{"compound": "InAuSSe", "space_group": "Pmm2", "method": "LDA", "remark": "doubtful: it includes the strain energy of another functional's geometry", "heat of formation [eV per atom]": -0.13}
{"compound": "Ga2SiO5", "space_group": "Pnnm", "method": "SevenNet-l3i5+D3(BJ) (machine-learned potential)", "heat of formation [eV per atom]": -2.23}
{"compound": "Al5PAs4", "space_group": "R3m", "method": "PET-MAD-S 1.6 (machine-learned potential)", "heat of formation [eV per atom]": -0.64}
{"compound": "TiZr3Hf3N7", "space_group": "I4mm", "method": "PBE", "heat of formation [eV per atom]": -1.74}
{"compound": "Nb2SC", "space_group": "Imm2", "method": "r²SCAN", "remark": "doubtful: it includes the strain energy of another functional's geometry", "heat of formation [eV per atom]": -0.80}
{"compound": "TaLuS4", "space_group": "P-4m2", "method": "PBEsol", "heat of formation [eV per atom]": -1.15}
{"compound": "SnGeTe2", "space_group": "Cm", "method": "PET-OMat-S (machine-learned potential)", "heat of formation [eV per atom]": -0.19}
{"compound": "ordered PbS0.5Se0.5", "space_group": "Amm2", "method": "PET-OMAD-S (machine-learned potential)", "remark": "doubtful: it includes the strain energy of another functional's geometry", "heat of formation [eV per atom]": -0.49}
{"compound": "orthorhombic ditungsten carbide", "method": "PBE", "heat of formation [eV per atom]": -0.07, "measured": "W2C (phase not stated): formation enthalpy = -26.359 kJ/mol (298 K)"}
{"compound": "InAlO2", "space_group": "P63/mmc", "method": "MACE-MPA-0 (machine-learned potential)", "heat of formation [eV per atom]": -2.21}
{"compound": "Ga2Pd4Co", "space_group": "Pnma", "method": "PBE", "heat of formation [eV per atom]": -0.39}
{"compound": "CuAu-I ordered In0.5Ga0.5As", "space_group": "P-4m2", "method": "PBEsol", "heat of formation [eV per atom]": -0.23}
{"compound": "V2W2CN3", "space_group": "Pmm2", "method": "PW91", "heat of formation [eV per atom]": -0.69}
{"compound": "rock-salt SnS", "space_group": "Fm-3m", "method": "MACE-MPA-0 (machine-learned potential)", "heat of formation [eV per atom]": -0.40, "measured": "SnS (Pnma): formation enthalpy = -100 kJ/mol (298 K)"}
{"compound": "Re4V", "space_group": "Fmmm", "method": "r²SCAN+rVV10", "remark": "doubtful: it includes the strain energy of another functional's geometry", "heat of formation [eV per atom]": 0.03}
{"compound": "stishovite (silica)", "space_group": "P42/mnm", "method": "r²SCAN+D4", "remark": "doubtful: it includes the strain energy of another functional's geometry", "heat of formation [eV per atom]": -2.97, "measured": "formation enthalpy = -874.4 kJ/mol (stishovite, 298 K)"}